Calculated properties

Compound & Case & Theory & Remark & Result \\
\hline
Si–N bond scission by aqueous HF/H3PO4 in the SiN_x model cluster Si(OH)F2-NHSiH3 & explicit solvation by 3 extra waters, 1 molar etchant in preassociated form, associative channel & ωB97M-V/C-PCM//B3LYP-D4 & this method missed its lab check; the change with temperature is unreliable; ωB97M-V's Si-N barriers are far below those from measured etch rates & lg(k/s⁻¹) per bond from Eyring theory at 80 °C and c(preassociated etchant) = 1 mol/L 3.7; lg(k/s⁻¹) per bond from Eyring theory at 160 °C and c(preassociated etchant) = 1 mol/L 3.5 \\
aqueous SiF3-OSiH3 + HF2⁻ reaction (Si–O cleavage, SiO2 cluster model) & 6 additional explicit water molecules, 1 M etchant, associative mechanism & ωB97M-V/C-PCM//B3LYP-D4 & this method missed its lab check; the change with temperature is unreliable & log10 of the per-bond transition state theory rate in s⁻¹ at 80 °C in 1 M etchant 6.3 \\
breaking of the silicon-silicon bond in Si(SiH3)F2-SiH3 (a molecular model of silicon) by the OH⁻ ion in water & 1 extra explicit H2O, 1 M etchant, associative mechanism & ωB97M-V/C-PCM//B3LYP-D4 & this method missed its lab check; the change with temperature is unreliable; with so few waters the barrier may be far off & log10 of the per-bond transition state theory rate in s⁻¹ at 80 °C in 1 M etchant 7.1 \\
Si–P rupture in SiH2(OH)–PH2 by NH2O⁻ in aqueous medium (cluster model, Si:P) & 3 additional explicit water molecules, 1 M etchant, associative mechanism & PBE0-D3(BJ)/SMD//B3LYP-D4 & this method missed its lab check; the change with temperature is unreliable & log10 of the per-bond transition state theory rate in s⁻¹ at 80 °C in 1 M etchant 7.5 \\
aqueous cleavage of the Si-O bond of Si(OH)3-OB(OH)2 (a cluster model of borosilicate glass) by F⁻ with NH4⁺ & explicit solvation by 3 extra waters, 1 molar etchant in preassociated form, associative channel & r2SCAN-D4/SMD//B3LYP-D4 & this method missed its lab check; the change with temperature is unreliable & lg(k/s⁻¹) per bond from Eyring theory at 80 °C and c(preassociated etchant) = 1 mol/L 4.7 \\
Sc silicate Sc-O scission by HF with H3O⁺ (aqueous, cluster model Sc(OH)2(H2O)-OSi(OH)3) & reactants plus 3 explicit H2O, preformed etchant complex conc. 1 M, incoming group attaches to the metal first & r2SCAN-D4/SMD//B3LYP-D4 & this method missed its lab check; the change with temperature is unreliable; the metal has fewer neighbors than in many solids, so may react far more easily than its film; the metal may hold too few waters; ωB97M-V's barriers on metals are below measured ones; forms with a further bridge, which can be much lower, were left out & lg(k/s⁻¹) per bond from Eyring theory at 80 °C and c(preassociated etchant) = 1 mol/L 5.6 \\
Si–N bond cleavage in Si(NHSiH3)(NH2)2-NHSiH3 (a silicon nitride cluster model) by OH⁻ with N(CH3)4⁺ in aqueous solution & explicit solvation by 3 extra waters, 1 molar etchant in preassociated form, associative channel & r2SCAN-D4/SMD//B3LYP-D4 & this method missed its lab check; the change with temperature is unreliable; ωB97M-V's Si-N barriers are far below those from measured etch rates & lg(k/s⁻¹) per bond from Eyring theory at 80 °C and c(preassociated etchant) = 1 mol/L 3.9 \\